Computed values

Crystal, Symmetry, System, Theory, Remark, Result, measured
GeN₂, No. 119, -, r²SCAN, -, volume 11.1 Å³ per atom, -
As₃LaLi₆, No. 160, -, r²SCAN, -, E_form -1.01 eV/atom, -
Co2Pt3, P4132, "double counting: fixed, bands: pbesol, kelvin: 600", "PBEsol+DMFT at 600 K with a fixed double counting, paramagnetic", -, PM-state E_gap (DMFT) 0.0 eV; DMFT quasiparticle mass enhancement m*/mb 2.75; γ_DMFT per f.u. 97.8 mJ/(mol K²); largest long-lived local moment along one axis in paramagnetic DMFT 1.41 Bohr magnetons; largest instantaneous local magnetic moment along one axis from DMFT 1.83 Bohr magnetons, -
CuGaMnO₄Zn, No. 82, -, HSEsol, -, volume 11.9 Å³ per atom, -
Bi₂Mn₂O₃S₂, No. 119, -, r2SCAN+rVV10, -, volume 16.2 Å³ per atom, -
molybdenum trifluoride (MoF₃), No. 63, (0 0 1)-oriented surface, r2SCAN+U, -, surface energy per unit area 0.78 J m-2, -
Ca₂GeP₄Pt, No. 15, -, r²SCAN, -, mass per unit volume 4.59 g/cm^3; decomposition energy (negative if stable) 225 meV/atom; atomisation energy per atom 4.14 eV/atom, -
BIr₂Sc₂, No. 10, -, r²SCAN, -, volume 14.6 Å³ per atom, -
Bi₄CdIn₂Sn, No. 121, start: HSE06, G₀W₀@HSE06 with spin-orbit coupling, -, G0W0 class margin 0.04 eV, -
Cu₈O₂₃Sr₁₆, No. 2, -, r2SCAN+U, -, compression modulus 102 GPa, -
C₃Mo₂Ti₂ (2 0 1), No. 12, -, r²SCAN, -, surface energy per unit area 2.45 J m-2, -
Cu2Sb-type manganese aluminum germanide (1 1 1), -, -, GGA-PBEsol, -, surface energy per unit area 1.37 J m-2, -
molybdenum monoboride (MoB), No. 225, -, r²SCAN, -, E_form -0.25 eV/atom, "MoB (phase not stated): formation enthalpy = -88 kJ/mol, or -0.456 eV/atom"
CoFe₆IrPt, No. 164, "double counting: fixed, bands: r2scan, kelvin: 600", r2SCAN+DMFT at 600 K with a fixed double counting, -, magnetic-ion PDOS normalized to the total DOS at the poorer DMFT gap edge (0 when the gap is absent or determined by a wide band) 0.00 %; DMFT lasting moment m averaged over the Fe sites 2.34 Bohr magnetons, -
lithium orthoniobate (Li₃NbO₄), No. 91, -, r²SCAN, -, magnetic moment per atom 0.00 μ_B/atom, -
MgO₃V, No. 74, -, r2SCAN+U, the magnetic order is undecided, magnetic moment per atom 0.20 μ_B/atom, -